[DFT-HSE06] TaRh6Ga [P4/mmm]: density of states N(E) averaged over approximately EF ± 0.2 eV = 0.351 states/eV per atom
[DFT-HSE06] V₄Pd [No. 69]: density of states N(E) averaged over approximately EF ± 0.2 eV = 0.724 states/eV per atom
[SOGGA] Cd₃ZnS₃Se [No. 123]: density of states N(E) averaged over approximately EF ± 0.2 eV = 0.198 states/eV per atom
[r2SCAN-L] La₄Pd₅In [No. 123]: density of states N(E) averaged over approximately EF ± 0.2 eV = 0.751 states/eV per atom
[DFT-PBEsol] Zr₂Si [No. 189]: density of states N(E) averaged over approximately EF ± 0.2 eV = 0.787 states/eV per atom, ΔE (vs. P4/nmm phase) = -48.40 meV/atom
[SG4] Sc₄PdCo₃ [No. 166]: density of states N(E) averaged over approximately EF ± 0.2 eV = 0.667 states/eV per atom
[BLYP] W4Fe [I4/m]: density of states N(E) averaged over approximately EF ± 0.2 eV = 0.696 states/eV per atom, spin polarization near the Fermi level = 22.24 %, maximum site-projected spin moment = 2.046 Bohr magnetons
[rVV10] YRuZn₄ [No. 216]: density of states N(E) averaged over approximately EF ± 0.2 eV = 0.643 states/eV per atom, GH = 55.57 GPa, VRH Young's modulus = 142.5 GPa, C11 = 181.5 GPa, C12 = 72.63 GPa, C44 = 56.33 GPa
[DFT-PBEsol] VCu₈ [No. 139] (remark: not the ground state): density of states N(E) averaged over approximately EF ± 0.2 eV = 0.757 states/eV per atom, spin polarization near the Fermi level = 31.82 %, maximum site-projected spin moment = 1.650 Bohr magnetons
[v2-sregTM] Pt3Se [Cmcm], at 8 GPa: density of states N(E) averaged over approximately EF ± 0.2 eV = 0.658 states/eV per atom
[DFT-r2SCAN] Mg₂HfIn [No. 123]: density of states N(E) averaged over approximately EF ± 0.2 eV = 0.406 states/eV per atom, avg. Fermi velocity vF = 5.566 10⁵ m/s
[r2SCAN+rVV10] Rb₂PdPtO₄ [No. 38], biaxially strained by +2.4% in the (100) plane: density of states N(E) averaged over approximately EF ± 0.2 eV = 0.760 states/eV per atom
[DFT-r2SCAN] PdCu₂ [No. 12], at 16 gigapascals: density of states N(E) averaged over approximately EF ± 0.2 eV = 0.309 states/eV per atom
[PBEsol+SOC] RhNi₂Cu₂Al₅ [No. 99]: density of states N(E) averaged over approximately EF ± 0.2 eV = 0.350 states/eV per atom
[DFT-PBEsol] ErAl2 [Fd-3m], +2.4% biaxial strain in the (001) plane, other dimensions held (remark: doubtful): density of states N(E) averaged over approximately EF ± 0.2 eV = 2.501 states/eV per atom, spin polarization near the Fermi level = -76.30 %, energy relative to the unstrained structure = 9.499 meV/atom
[DFT (LDA)] TiPtNi2Si4 [Pm]: density of states N(E) averaged over approximately EF ± 0.2 eV = 0.584 states/eV per atom
[WC] Cu₃SbS₄ [No. 215], biaxially strained by -3% in the (110) plane: density of states N(E) averaged over approximately EF ± 0.2 eV = 0.233 states/eV per atom
[DFT (LDA)] CoReSe4 [Cmmm]: density of states N(E) averaged over approximately EF ± 0.2 eV = 0.918 states/eV per atom
[DFT-PBEsol] MnTiVTe4 [Cm] (remark: not the ground state): density of states N(E) averaged over approximately EF ± 0.2 eV = 0.894 states/eV per atom, spin polarization near the Fermi level = 29.51 %, maximum site-projected spin moment = 3.052 Bohr magnetons
[DFT-r2SCAN] LaPtSi2 [Cmcm]: density of states N(E) averaged over approximately EF ± 0.2 eV = 0.323 states/eV per atom
[BLYP] RuTi2O6 [P312]: density of states N(E) averaged over approximately EF ± 0.2 eV = 0.391 states/eV per atom, spin polarization near the Fermi level = -56.46 %, maximum site-projected spin moment = 1.145 Bohr magnetons
[DFT-r2SCAN] Ti₄CrC₂N₃ [No. 160]: density of states N(E) averaged over approximately EF ± 0.2 eV = 0.222 states/eV per atom, spin polarization near the Fermi level = -26.92 %, maximum site-projected spin moment = 2.522 Bohr magnetons
[DFT-r2SCAN] In₂AlP₂As [No. 139]: density of states N(E) averaged over approximately EF ± 0.2 eV = 0.445 states/eV per atom, GH = 43.28 GPa, VRH Young's modulus = 111.2 GPa, C11 = 145.8 GPa, C12 = 66.31 GPa, C13 = 46.32 GPa
[DFT (LDA)] Co₅Al [No. 123]: density of states N(E) averaged over approximately EF ± 0.2 eV = 1.277 states/eV per atom, spin polarization near the Fermi level = -71.86 %, maximum site-projected spin moment = 1.648 Bohr magnetons